Calculated properties

crystal, symmetry, case, theory, remark, result
"amorphous silicon nitride with excess silicon and 13 at.% incorporated H (SiN:H, simulated as Si52N56H16)", -, "reaction Si-H + NH3 → Si-NH2 + H2 of one molecule with one Si-H bond, at one 1.49 Å bond picked for a low transition state, with the attacked Si bonded to 2 H and 2 N, and the leaving H to 1 Si", r2SCAN+rVV10, the glass is a bond-switching model; other bonds change too, zero-point vibrational energy (ZPVE) correction to the saddle-point energy relative to the free molecule and the gas-free glass 0.00 eV
(001)Si/HfO2 structure, -, Si atom (bonded to 2 O at 1.63 to 1.64 Å and 2 Si at 2.33 Å; bonded to the added O; 0.6 Å into the Si from the interface) at a Si dangling bond (backed by two Si and one O) with added OH (charge 0; 0.4 Å into the amorphous HfO2 from the interface) in a stack, DFT-HSE06, one small model of the interface, net charge on Si from ground-state IAO population analysis 1.06 e
"near-interface V_O for SiO2 on polar 4H-SiC faces, model 3", -, "5.3 Å into the amorphous SiO2 from interface 1, the Si face, (0001), of 4H-SiC against SiO2, at a site bonded to 2 Si", DFT-HSE06, one site in one model; not converged with the cell's size; this method missed its lab check, effective Hubbard correlation energy U of the defect at charge +1 -2.15 eV
TiSi2 (titanium disilicide), Fddd, "random substitution of silicon by gallium, 11.9 per 100 lattice sites, or 18% of the Si sites, atoms at rest, averaged over directions", PBEsol + Kubo-Greenwood, -, residual electrical resistivity 23.4 μΩ cm; residual resistivity per unit defect concentration 2.0 μΩ cm per % of sites